Relaxed structures from a DFT study of interstitial Li at the Si core of the 90° Shockley partial in SiC (F-43m)

They can include metastable forms and reference structures, such as a clean host or a free molecule. Learned potentials proposed many of the starting structures, and made any amorphous part.

The defect in the dipole's cell (C288LiSi288, net moment 1 μB), relaxed in r2SCAN:
577
Lattice="15.0888 -15.1411 0.0158 16.9147 15.1411 -0.0209 0 0 12.3218" pbc="T T T"
C 12.053 -10.416 0.01
Si 13.834 -9.779 0.009
C 8.442 -7.883 0.018
C 13.822 -7.885 0.008
Si 15.607 -7.253 0.006
C 15.645 -5.364 0.007
C 20.926 -5.378 0.006
Si 22.698 -4.783 0.023
Si 6.591 -4.712 0.014
Si 12.1 -4.731 0.009
Si 17.432 -4.731 0.004
C 22.753 -2.899 0.024
C 27.845 -2.917 0.007
C 6.498 -2.816 0.011
C 12.22 -2.839 0.016
C 17.54 -2.843 0.003
Si 2.869 -2.196 0.011
Si 14.056 -2.201 0.01
C 2.612 -0.308 0.032
C 14.301 -0.315 0.007
Si 0.805 0.323 0.004
Si 6.045 0.364 0.009
C 16.283 2.214 -0.001
C 27.266 2.158 0.005
Si 18.085 2.844 -0.005
Si 29.041 2.83 -0.007
Si 12.839 2.907 0.002
C 18.156 4.736 0.001
C 23.549 4.683 0.029
C 12.871 4.768 0.006
Si 25.35 5.33 0.005
Si 14.635 5.38 0.003
Si 19.951 5.354 0.005
C 9.34 7.244 -0.003
C 14.637 7.257 0.006
C 19.966 7.254 0.003
Si 11.105 7.853 0.02
Si 16.402 7.888 0
Si 21.754 7.883 0.008
C 11.081 9.715 0.047
C 16.363 9.776 -0.004
C 21.726 9.786 -0.003
Si 12.827 10.355 0.006
Si 18.126 10.409 -0.007
C 18.028 12.299 -0.015
Si 14.469 12.908 -0.018
Si 23.543 2.757 0.065
Si 24.522 -2.323 0.171
Si 10.979 0.53 0.181
C 25.057 -0.499 0.606
Si 8.82 0.502 1.157
C 26.59 -0.494 1.316
C 13.05 -12.935 1.546
Si 14.811 -12.295 1.549
C 14.737 -10.406 1.548
C 20.03 -10.366 1.528
Si 16.503 -9.769 1.547
C 11.129 -7.888 1.548
C 16.49 -7.884 1.546
C 21.774 -7.879 1.538
Si 18.259 -7.247 1.544
C 18.291 -5.367 1.544
C 7.547 -5.302 1.549
Si 9.367 -4.677 1.517
Si 14.775 -4.731 1.548
Si 20.065 -4.749 1.546
C 20.15 -2.867 1.541
C 9.402 -2.746 1.459
Si 11.344 -2.155 1.53
Si 16.703 -2.202 1.543
C 22.173 -0.38 1.49
C 16.942 -0.316 1.528
Si 18.765 0.314 1.499
Si 30.17 0.312 1.511
C 3.259 2.23 1.531
C 13.654 2.222 1.543
C 18.964 2.202 1.529
C 8.454 2.315 1.455
Si 20.796 2.806 1.534
Si 4.979 2.907 1.515
Si 15.434 2.852 1.542
Si 10.204 2.954 1.53
C 15.499 4.739 1.543
C 20.848 4.711 1.543
C 26.243 4.666 1.539
C 10.22 4.798 1.538
Si 6.694 5.408 1.508
Si 11.993 5.383 1.546
Si 17.279 5.369 1.542
C 17.291 7.261 1.541
C 22.666 7.251 1.55
Si 13.749 7.874 1.548
Si 19.071 7.89 1.541
C 13.713 9.75 1.549
C 19.039 9.788 1.536
Si 15.462 10.395 1.537
Si 20.817 10.428 1.537
C 15.369 12.281 1.524
Si 17.106 12.93 1.523
C 16.885 14.822 1.518
Si 11.129 -9.805 1.552
Si 12.93 -7.258 1.551
Si 23.545 -7.291 1.55
Si 7.543 -7.237 1.56
C 12.969 -5.359 1.553
C 23.541 -5.444 1.559
Si 25.291 -4.837 1.626
C 3.818 -2.814 1.557
C 14.887 -2.839 1.554
Si 21.924 -2.269 1.554
Si 26.964 -2.329 1.555
Si 5.597 -2.147 1.577
C 5.341 -0.258 1.606
C 11.778 -0.3 1.61
Si 3.477 0.346 1.561
Si 13.525 0.331 1.57
Si 26.266 2.727 1.552
Si 22.654 5.327 1.568
C 11.989 7.244 1.557
C 25.263 -2.994 1.715
C 24.383 2.108 1.657
Si 23.919 0.233 1.87
C 9.098 -0.28 2.884
Si 8.597 -2.11 3.03
C 29.276 -0.336 3.01
Si 21.341 0.271 3.02
Si 27.399 0.265 2.963
Si 7.58 2.947 3.011
C 7.58 4.801 3.039
C 15.713 -12.926 3.087
Si 17.461 -12.284 3.09
C 12.049 -10.423 3.089
C 17.394 -10.401 3.085
Si 13.832 -9.783 3.088
Si 19.147 -9.757 3.079
C 8.442 -7.885 3.097
C 13.823 -7.889 3.088
C 19.13 -7.886 3.082
Si 15.606 -7.255 3.086
Si 20.893 -7.27 3.08
Si 10.237 -7.235 3.086
C 15.646 -5.367 3.086
C 20.902 -5.414 3.085
C 10.258 -5.307 3.075
Si 22.668 -4.843 3.092
Si 12.082 -4.708 3.09
Si 17.431 -4.732 3.084
Si 6.65 -4.642 3.096
C 22.676 -3.018 3.09
C 27.847 -2.903 3.102
C 12.164 -2.807 3.098
C 17.538 -2.847 3.083
C 6.643 -2.671 3.093
Si 2.862 -2.198 3.09
Si 14.032 -2.191 3.094
Si 19.326 -2.22 3.079
C 2.623 -0.306 3.084
C 14.309 -0.31 3.118
C 19.549 -0.332 3.058
Si 0.819 0.324 3.068
Si 16.114 0.324 3.09
Si 10.873 0.35 3.101
C 11.018 2.239 3.061
C 16.29 2.213 3.08
C 21.66 2.159 3.097
C 27.242 2.163 3.065
C 5.824 2.351 3.063
Si 18.091 2.843 3.075
Si 29.029 2.819 3.06
Si 12.797 2.856 3.078
C 12.849 4.736 3.084
C 18.162 4.737 3.079
C 23.546 4.682 3.129
Si 25.351 5.326 3.087
Si 9.343 5.402 3.074
Si 14.623 5.364 3.083
Si 19.958 5.358 3.083
C 14.63 7.245 3.085
C 9.338 7.253 3.083
C 19.977 7.266 3.08
Si 11.108 7.848 3.103
Si 16.397 7.882 3.081
Si 21.77 7.903 3.086
C 11.09 9.7 3.13
C 16.359 9.771 3.077
C 21.761 9.829 3.076
Si 12.826 10.358 3.095
Si 18.122 10.406 3.074
C 18.023 12.296 3.065
Si 14.463 12.917 3.056
Si 6.015 0.501 3.212
Si 23.532 2.758 3.186
Si 24.356 -2.347 3.268
C 23.846 -0.513 3.732
Si 8.11 0.511 4.247
C 22.306 -0.5 4.405
C 26.733 -0.381 4.548
C 8.44 2.32 4.546
C 13.036 -12.939 4.621
Si 14.805 -12.3 4.626
C 14.733 -10.411 4.628
C 20.028 -10.362 4.627
Si 11.147 -9.782 4.63
Si 16.501 -9.772 4.625
C 11.139 -7.875 4.625
C 16.487 -7.887 4.625
C 21.777 -7.879 4.62
Si 18.256 -7.251 4.622
Si 23.546 -7.281 4.637
Si 7.543 -7.234 4.638
Si 12.934 -7.25 4.625
C 12.971 -5.354 4.623
C 18.286 -5.374 4.624
C 23.543 -5.428 4.645
C 7.549 -5.301 4.634
Si 20.059 -4.762 4.623
Si 9.364 -4.667 4.625
Si 14.776 -4.73 4.626
C 20.136 -2.89 4.621
C 3.805 -2.831 4.623
C 14.887 -2.843 4.626
C 9.402 -2.735 4.624
Si 21.906 -2.326 4.612
Si 26.958 -2.272 4.632
Si 16.701 -2.202 4.622
Si 5.572 -2.146 4.629
C 16.945 -0.318 4.624
Si 3.416 0.337 4.642
Si 13.446 0.341 4.649
Si 18.746 0.317 4.605
Si 30.149 0.309 4.569
C 3.253 2.23 4.619
C 13.64 2.222 4.622
C 18.952 2.207 4.618
Si 15.429 2.848 4.619
Si 20.777 2.821 4.622
Si 26.337 2.807 4.637
Si 4.976 2.913 4.615
Si 10.197 2.903 4.599
C 15.495 4.736 4.622
C 20.841 4.722 4.628
C 26.278 4.711 4.622
C 10.216 4.767 4.609
Si 22.647 5.34 4.649
Si 6.697 5.403 4.591
Si 11.986 5.371 4.627
Si 17.278 5.366 4.62
C 11.987 7.236 4.639
C 17.29 7.257 4.62
C 22.664 7.26 4.631
Si 13.748 7.867 4.627
Si 19.07 7.886 4.62
C 13.716 9.741 4.628
C 19.036 9.781 4.614
Si 15.461 10.396 4.616
Si 20.814 10.421 4.614
C 15.368 12.286 4.602
Si 17.106 12.931 4.601
C 16.886 14.824 4.581
Si 25.3 -4.826 4.684
C 25.277 -2.974 4.74
Si 11.297 -2.156 4.655
C 5.162 -0.282 4.676
C 11.576 -0.27 4.7
C 24.556 2.142 4.742
Si 24.987 0.26 4.954
C 7.826 -0.281 5.965
Si 21.514 0.261 6.049
Si 8.32 -2.137 6.093
C 19.638 -0.336 6.104
C 29.36 -0.339 6.125
Si 27.565 0.264 6.081
C 21.691 2.16 6.138
C 5.871 2.26 6.141
Si 7.586 2.937 6.097
C 7.578 4.791 6.126
Si 9.344 5.39 6.147
C 18.028 12.299 6.145
Si 14.468 12.908 6.143
C 15.705 -12.927 6.168
Si 17.452 -12.282 6.167
C 12.053 -10.415 6.171
C 17.392 -10.396 6.166
Si 13.834 -9.779 6.169
Si 19.143 -9.737 6.158
C 8.442 -7.881 6.178
C 13.823 -7.885 6.167
C 19.135 -7.866 6.161
Si 15.607 -7.254 6.166
Si 10.24 -7.243 6.166
Si 20.904 -7.249 6.159
C 15.645 -5.365 6.166
C 20.926 -5.378 6.166
C 10.271 -5.328 6.154
Si 22.698 -4.783 6.183
Si 6.6 -4.697 6.172
Si 12.092 -4.718 6.163
Si 17.432 -4.731 6.164
C 22.753 -2.899 6.185
C 27.844 -2.917 6.168
C 6.525 -2.802 6.168
C 12.197 -2.826 6.163
C 17.541 -2.844 6.162
Si 2.87 -2.196 6.17
Si 14.039 -2.199 6.164
Si 19.338 -2.217 6.153
C 2.61 -0.308 6.186
C 14.298 -0.314 6.166
Si 0.804 0.322 6.161
Si 16.1 0.325 6.153
Si 6.047 0.366 6.17
C 16.282 2.213 6.16
C 27.266 2.158 6.166
C 11.072 2.343 6.155
Si 18.084 2.844 6.156
Si 23.543 2.757 6.226
Si 29.041 2.83 6.154
Si 12.829 2.898 6.162
C 18.156 4.736 6.162
C 23.549 4.684 6.19
C 12.868 4.764 6.167
Si 25.35 5.331 6.166
Si 14.633 5.377 6.164
Si 19.952 5.356 6.166
C 9.339 7.243 6.158
C 14.636 7.255 6.167
C 19.968 7.255 6.163
Si 11.104 7.853 6.18
Si 16.401 7.888 6.161
Si 21.756 7.887 6.168
C 11.081 9.715 6.208
C 16.362 9.775 6.157
C 21.731 9.791 6.158
Si 12.827 10.355 6.167
Si 18.126 10.408 6.154
Si 24.522 -2.323 6.332
Si 10.918 0.497 6.3
C 25.057 -0.499 6.767
Si 8.818 0.509 7.328
C 26.591 -0.493 7.477
C 9.41 -2.73 7.614
C 8.446 2.322 7.627
C 13.05 -12.935 7.707
Si 14.811 -12.294 7.709
C 14.737 -10.406 7.708
C 20.027 -10.36 7.686
Si 11.129 -9.805 7.713
Si 16.503 -9.769 7.707
C 11.129 -7.887 7.709
C 16.49 -7.884 7.706
C 21.774 -7.876 7.696
Si 12.93 -7.258 7.708
Si 23.545 -7.29 7.71
Si 7.544 -7.234 7.72
Si 18.259 -7.247 7.703
C 12.969 -5.358 7.706
C 18.291 -5.367 7.704
C 23.541 -5.443 7.72
C 7.55 -5.297 7.71
Si 9.368 -4.666 7.672
Si 14.775 -4.731 7.706
Si 20.065 -4.749 7.706
C 20.15 -2.867 7.701
C 3.821 -2.813 7.716
C 14.887 -2.839 7.706
Si 21.924 -2.269 7.715
Si 26.964 -2.329 7.716
Si 11.344 -2.156 7.685
Si 16.703 -2.202 7.7
Si 5.602 -2.146 7.723
C 22.173 -0.38 7.651
C 16.941 -0.316 7.688
Si 3.465 0.346 7.715
Si 13.514 0.33 7.721
Si 18.765 0.314 7.659
Si 30.17 0.312 7.671
C 3.254 2.231 7.689
C 13.651 2.22 7.704
C 18.964 2.202 7.69
Si 26.267 2.727 7.713
Si 20.796 2.806 7.695
Si 4.971 2.915 7.666
Si 15.432 2.851 7.702
Si 10.201 2.952 7.683
C 15.498 4.738 7.704
C 20.848 4.712 7.704
C 26.243 4.667 7.7
C 10.22 4.797 7.7
Si 22.654 5.329 7.729
Si 6.692 5.413 7.662
Si 11.992 5.382 7.705
Si 17.278 5.369 7.702
C 11.989 7.244 7.718
C 17.291 7.261 7.702
C 22.667 7.253 7.711
Si 13.749 7.873 7.708
Si 19.072 7.891 7.702
C 13.713 9.75 7.71
C 19.04 9.788 7.697
Si 15.462 10.395 7.697
Si 20.819 10.429 7.696
C 15.369 12.281 7.684
Si 17.106 12.93 7.683
C 16.885 14.822 7.677
Si 25.291 -4.837 7.786
C 5.322 -0.258 7.759
C 11.764 -0.303 7.751
C 24.384 2.109 7.818
C 25.263 -2.994 7.876
Si 23.92 0.234 8.03
C 9.08 -0.264 9.086
Si 27.4 0.265 9.124
C 15.712 -12.926 9.248
C 12.049 -10.423 9.25
C 17.393 -10.401 9.246
Si 13.832 -9.783 9.248
Si 19.146 -9.754 9.239
C 13.823 -7.889 9.247
C 19.13 -7.885 9.243
Si 15.607 -7.256 9.246
Si 20.893 -7.268 9.24
Si 10.237 -7.235 9.246
C 15.646 -5.367 9.246
C 20.902 -5.413 9.246
C 10.259 -5.302 9.235
Si 12.089 -4.722 9.244
Si 17.432 -4.732 9.244
C 12.189 -2.822 9.243
C 17.538 -2.847 9.241
Si 2.861 -2.198 9.248
Si 14.049 -2.193 9.248
Si 19.327 -2.22 9.239
Si 8.573 -2.124 9.168
C 2.62 -0.305 9.245
C 19.549 -0.332 9.218
C 29.277 -0.336 9.171
Si 0.817 0.324 9.23
Si 16.115 0.324 9.247
Si 21.341 0.271 9.18
Si 10.894 0.372 9.231
C 11.019 2.245 9.222
C 16.29 2.213 9.24
C 27.242 2.163 9.226
C 5.807 2.368 9.22
Si 18.092 2.843 9.235
Si 29.03 2.819 9.221
Si 12.801 2.86 9.238
Si 7.564 2.976 9.16
C 12.849 4.737 9.245
C 18.162 4.737 9.24
C 7.575 4.818 9.198
Si 25.351 5.327 9.248
Si 9.343 5.406 9.233
Si 14.624 5.365 9.243
Si 19.958 5.358 9.244
C 14.63 7.246 9.246
C 9.338 7.256 9.243
C 19.977 7.266 9.241
Si 16.397 7.883 9.242
Si 21.771 7.902 9.246
C 16.359 9.771 9.238
C 21.761 9.829 9.237
Si 18.122 10.406 9.234
C 18.023 12.296 9.225
Si 14.463 12.917 9.216
Si 17.459 -12.283 9.251
C 8.442 -7.884 9.258
Si 22.668 -4.842 9.253
Si 6.649 -4.645 9.254
C 22.676 -3.017 9.251
C 27.847 -2.903 9.263
C 6.64 -2.67 9.253
C 14.306 -0.311 9.273
Si 5.953 0.516 9.349
C 21.66 2.159 9.258
Si 23.532 2.758 9.347
C 23.547 4.683 9.29
Si 11.108 7.849 9.263
C 11.09 9.7 9.29
Si 12.826 10.359 9.255
Si 24.356 -2.346 9.429
C 23.846 -0.513 9.893
Si 8 0.589 10.351
C 22.306 -0.5 10.566
C 26.733 -0.38 10.709
Si 30.15 0.31 10.731
C 8.423 2.349 10.7
C 16.887 14.825 10.744
C 13.036 -12.939 10.783
Si 14.805 -12.3 10.788
C 14.733 -10.41 10.789
C 20.027 -10.358 10.79
Si 11.148 -9.783 10.791
Si 16.501 -9.772 10.787
C 11.139 -7.875 10.785
C 16.487 -7.887 10.787
C 21.776 -7.875 10.782
Si 12.936 -7.253 10.786
Si 18.256 -7.251 10.784
Si 23.546 -7.279 10.799
Si 7.544 -7.237 10.799
C 12.974 -5.357 10.785
C 18.286 -5.374 10.785
C 23.543 -5.426 10.806
C 7.55 -5.3 10.796
Si 20.059 -4.762 10.784
Si 25.3 -4.825 10.845
Si 9.368 -4.676 10.788
Si 14.779 -4.732 10.787
C 20.136 -2.89 10.782
C 3.803 -2.832 10.783
C 14.893 -2.843 10.787
C 9.403 -2.737 10.79
Si 21.906 -2.326 10.773
Si 26.958 -2.272 10.793
Si 11.391 -2.214 10.808
Si 16.706 -2.202 10.782
Si 5.563 -2.146 10.785
C 5.155 -0.281 10.837
C 16.945 -0.317 10.784
Si 3.406 0.337 10.807
Si 13.462 0.343 10.808
Si 18.746 0.318 10.765
C 3.249 2.231 10.781
C 13.641 2.223 10.783
C 18.952 2.208 10.779
Si 15.433 2.849 10.779
Si 20.777 2.821 10.782
Si 26.337 2.806 10.798
Si 4.969 2.919 10.778
Si 10.193 2.907 10.757
C 15.496 4.736 10.783
C 20.841 4.722 10.789
C 26.278 4.711 10.783
C 10.215 4.769 10.77
Si 22.647 5.34 10.81
Si 6.694 5.41 10.754
Si 11.987 5.373 10.787
Si 17.279 5.366 10.78
C 11.987 7.237 10.799
C 17.29 7.257 10.781
C 22.664 7.26 10.792
Si 13.749 7.868 10.788
Si 19.07 7.885 10.781
C 13.716 9.742 10.789
C 19.035 9.781 10.774
Si 15.461 10.396 10.777
Si 20.812 10.419 10.774
C 15.368 12.286 10.763
Si 17.107 12.932 10.762
C 25.277 -2.974 10.901
C 11.587 -0.28 10.858
C 24.556 2.142 10.903
Li 9.625 -0.746 11.049
Si 24.987 0.26 11.115
C 7.835 -0.288 12.091
Si 21.514 0.261 12.211
Si 27.565 0.264 12.242
C 15.706 -12.926 12.331
Si 17.453 -12.282 12.332
C 17.393 -10.396 12.328
Si 19.144 -9.738 12.323
C 19.135 -7.867 12.324
Si 10.241 -7.247 12.327
Si 20.904 -7.249 12.323
C 10.274 -5.33 12.316
Si 8.273 -2.197 12.302
Si 19.338 -2.217 12.315
C 19.638 -0.336 12.265
C 29.36 -0.339 12.287
Si 16.104 0.326 12.315
C 21.691 2.16 12.299
C 5.872 2.258 12.3
C 11.079 2.359 12.316
Si 7.581 2.947 12.262
C 7.576 4.797 12.289
Si 9.344 5.392 12.309
